First-principles data

According to rev-vdW-DF2, Pt₁ on bare wurtzite ZnO(10-10) (remark: the same calculation in r2SCAN+rVV10 missed its lab check on barriers; the adatom is metastable, as it's lower once it enters or rearranges the surface) has a ΔE_hop, easy direction of 0.432 eV and an Ed (hopping, second easiest direction) of 1.302 eV. According to DD-r2SCAN, a Zn(Zr) center in monoclinic ZrO2 (total magnetic moment 0 μB for q = 0 and 1 μB for q = -1) (remark: one charge is never the lowest (negative U); from an extrapolated curve; such values missed their lab check) has a lattice relaxation energy in charge state 0, starting from the relaxed structure of charge state -1 of 3.94 eV. At the harmonic transition-state theory on optB88-vdW//rev-vdW-DF2 level, the reaction BH3* → BH2* + H* on Ir(211) precovered with 14.6 F per nm² (1.09 nm² cell) (remark: the same calculation in rev-vdW-DF2 missed its lab check on clean surfaces' barriers; the layer has a lower arrangement that the search missed; the barrier may be far too high, as the path may not begin at the reactant's lowest pose; the saddle has no imaginary mode on a rigid slab; the layer rearranges into a higher form than its reference, and a lower one may exist; any barrier to entering the layer is left out; the saddle is mainly another motion than the bond's breaking) shows a log10 of the reactive sticking probability at 300 °C, assuming no blocking by the layer of 0.0. According to PBEsol ΔSCF on r2SCAN+rVV10 geometries, an F atom (bonded to 2 Hf of the surface) of reacted MoF6 (split into F4Mo (on Hf and O) and 2 × F (on Hf)) on clean monoclinic HfO2(001) surface (adsorbate coverage of 0.95 per nm²) (remark: its lab check passed, but had no case like this; the surface is metastable, as it has a lower form; other products may be lower) has a F 1s core ionization energy (relative to the vacuum level of the surface with no adsorbate, calibrated using one experimental peak) of 690.25 eV. At the r2SCAN level, a Zn atom (bonded to 3 O; to 4 O without the defect; 4.00 Å from the defect) at an O vacancy holding one H (charge +1; as H on metal; the missing O was bonded to 1 In and 3 Zn; nearest metals In at 1.8 Å, Zn at 2.1 Å, Zn at 2.2 Å, Zn at 2.2 Å and In at 3.3 Å) in amorphous In-Zn-O with In:Zn = 1:3 (remark: not checked against measurements; a learned potential made the glass; without the cell's charged background, about 0.2 eV higher per unit of positive charge; with the core hole its sign may differ) shows a Zn 1s XPS binding energy shift (initial-state approximation) referenced to the mean of all Zn sites in the defect-free film of 0.75 eV and a Zn 1s binding energy shift without final-state effects, relative to the same atom in the absence of the defect of 0.01 eV. At the r2SCAN level, Ca(Ga)–Mn(Ga) in wurtzite GaN in P63mc, hexagonal (total magnetic moment 3 μB for q = 0 and 4 μB for q = -1) (remark: such values missed their lab check) shows a lattice relaxation energy in charge state 0, starting from the relaxed structure of charge state -1 of 0.56 eV, a Huang–Rhys S of the final charge state 0 after a vertical transition at the geometry of charge state -1 of 9.4, an effective phonon frequency ħΩ for charge state 0 in the 0/-1 configuration coordinate diagram of 52 meV, a lattice relaxation energy in charge state -1, starting from the relaxed structure of charge state 0 of 0.62 eV, a Huang–Rhys S of the final charge state -1 after a vertical transition at the geometry of charge state 0 of 11 and an effective phonon frequency ħΩ for charge state -1 in the 0/-1 configuration coordinate diagram of 52 meV. According to DD-RSH-CAM, interstitial Ar in B-Nb2O5 in C2/c (remark: this charge state isn't settled) has a distance between Ar and its nearest neighbor O in the -2 charge state of 2.41 Å. At the r2SCAN+rVV10 level, ZnEt2 adsorbed on bare tetragonal W2N(001), of the β-Mo2N type (molecular adsorption, coverage 0.68 nm⁻²) (remark: the surface is metastable, as it has a lower form; at best metastable, as a reacted form is lower in r2SCAN+rVV10) shows a shortest bond length between an Zn atom of the adsorbate and an W atom of the surface of 2.65 Å, a shortest bond length between an C atom of the adsorbate and an W atom of the surface of 2.54 Å, a shortest bond length between an H atom of the adsorbate and an W atom of the surface of 2.23 Å, a largest Zn-C bond length change, adsorbed minus free molecule of 0.140 Å and a largest C-H bond length change, adsorbed minus free molecule of 0.017 Å. According to r2SCAN+rVV10, a single Rh adatom at a close-packed step on vicinal Ag(100) (remark: this method missed its lab check on barriers; the adatom is metastable, as it's lower once it enters or rearranges the surface) has a terrace migration energy for hopping, upper terrace of 0.899 eV, an Ed for hopping along the lower side of the step edge of 0.516 eV, an activation energy for hopping down over the step edge, starting at the upper edge of 1.199 eV, an Ehrlich–Schwoebel barrier for hopping (step-descent saddle energy minus terrace saddle energy) of 0.302 eV, a step-down diffusion barrier via atomic exchange, relative to the upper-edge site of 0.346 eV and an ESB for descent by exchange (descent transition state relative to terrace transition state) of -0.551 eV. At the HSE06 level, N replacing O near the interface of SiO2 on the polar Al0.25Ga0.75N surfaces (a-SiO2, 1.3 Å from interface 1 on metal-polar Al0.25Ga0.75N(0001), 1 Ga + 2 Si nearest neighbours) (remark: one site in one model) shows a total spin moment in charge state 0 of 1 μ_B, a N–Si bond length, the shortest bond of the N atom, in charge state 0 of 1.798 Å, an IAO atomic charge of N for the defect in charge state 0 of -0.69 e and a highest Hirshfeld atomic spin density, on N, q = 0 of 0.72 μ_B. At the r2SCAN+rVV10 level, a C atom (in C2H5Zn; bonded to 2 H, C and Zn) of the adsorbed product of the step Si-H* + ZnEt2 → Si-ZnEt* + C2H6 on Si0.5Ge0.5(100)(2×1) surface with one hydrogen atom bonded to each end of every dimer (adsorbate coverage of 0.82 per nm²) (remark: one random arrangement of the alloy; the product may have lower forms) shows a min. C-H bond distance of 1.09 Å, a maximum C–H bond length of 1.10 Å, a C–C bond length of 1.53 Å, a C-Zn bond distance of 1.94 Å and a Δz above the uppermost heavy atom of the adsorbate-free surface of 3.6 Å. According to LAK with a full core hole on r2SCAN geometries, an O atom (of a hydroxyl; neighbours Ga at 1.87 Å (which has 4 O), In at 2.19 Å (5 O); H at 0.999 Å; 1.0 Å from the defect) at interstitial H (charge +1; as a hydroxyl; nearest metals Ga at 2.4 Å, In at 2.6 Å, Ga at 2.7 Å, Ga at 2.9 Å and Ga at 3.0 Å) in amorphous In-Ga oxide (In:Ga = 1:5) (1 eV broadening, energy scale calibrated to ZnO's measured peak) (remark: not checked against measurements; a learned potential made the glass) has a cross-section at the top of the only O K-edge NEXAFS peak of 1.62 Mb.